DFT results

| crystal | space group | case | method | net magnetic moment [μB/atom] |
|---|---|---|---|---|
| Fe₂CoNi₅ | Cmmm, No. 65 | - | HSE06 | 1.7 |
| HfFeRhAl | - | (110) thin film, about 9 Å thick, with Tl for the outermost Al | PBEsol | 0.2 |
| IrNi(101̄0) surface | R3̄m, No. 166 | 3.8 Å film | vdW-DF | 0.5 |
| MnFe₃Co₂(010) surface | Cmmm, No. 65 | 6.0 Å film | HSE06 | 2.6 |
| L21 MnRh₂Al(110) surface | - | 6.3 Å film | LDA | 1.0 |
| Ru₃Ir₂Co(101̄0) surface | P3̄m1, No. 164 | 9.2 Å film | PBEsol | 0.3 |
| Co₂PtNi₄(010) surface | Imm2, No. 44 | 7.0 Å film | r2SCAN | 1.0 |
| CoCu₂Al(010) surface | C2/m, No. 12 | 8.1 Å film | r2SCAN | 0.3 |
| metallic lithium | - | (0001) thin film, about 15 Å thick, with Mn for the outermost Li | TASK | 1.5 |
| potassium chromium disulfide(101̄0) surface | P3̄m1, No. 164 | 12.4 Å film | r2SCAN | 0.8 |
| Mn₄AuC₂As(112̄0) surface | P6̄m2, No. 187 | 4.4 Å film | r2SCAN | 1.5 |
| FeAuZn(110) surface | P4/nmm, No. 129 | 8.3 Å film | HSE12s | 1.1 |